First-principles data

compound & case & method & remark & result \\
\hline
β-Si$_3$N$_4$(0001) (NH$_2$: 6.0 nm⁻², NH: 6.0 nm⁻²) & etch step (*N)2(*NH)Si(OCH3) + HCl(g) → (*N)2(*NH)SiCl + CH3OH(g) (HCl replacing OCH3), 1.50 nm² cell & r²SCAN+rVV10 & the saddle may be that of another motion & Si-Cl distance at the transition state (a bond that the reaction forms) 3.24 Å; O-H distance at the transition state (a bond that the reaction forms) 1.00 Å; scissile Cl–H bond length in the transition structure 1.92 Å; scissile Si–O bond length in the transition structure 3.07 Å \\
amorphous SiO$_2$ with 4.1×10¹⁴ F atoms/cm² & etch step (*O)3SiF + Cl2(g) → (*O)2SiClF + *OCl (Cl2 breaking the Si-O back bond), at a site where one Si atom starts bonded to F at 1.56, O at 1.61, O at 1.62, O at 1.63 Å, 1.45 nm² cell & r²SCAN+rVV10 & one patch of a glass that a learned potential made; one site of one small amorphous model; the surface is metastable, as it has a lower form & Si-Cl separation at the saddle point (bond formed in the reaction) 2.19 Å; O-Cl separation at the saddle point (bond formed in the reaction) 2.40 Å; Cl–Cl distance at the saddle point, bond broken by the reaction 2.55 Å; r(Si-O) at the TS, bond broken 2.08 Å; lower bound on the magnitude of the transition-state imaginary frequency 58 cm-1 \\
Si(110) surface with each topmost Si atom bonded to one F atom & etch step (*Si)(*SiF)2SiF + Cl(g) → (*Si)(*SiF)SiClF + *SiF• (Cl• breaking the Si-Si chain bond), 1.25 nm² cell & r²SCAN+rVV10 & other bonds change too; the saddle covers only a later part of the step; the saddle may be that of another motion & Si-Cl distance at the transition state (a bond that the reaction forms) 2.04 Å; scissile Si–Si bond length in the transition-state geometry 3.85 Å; TS imaginary frequency (lower bound) 451 cm-1 \\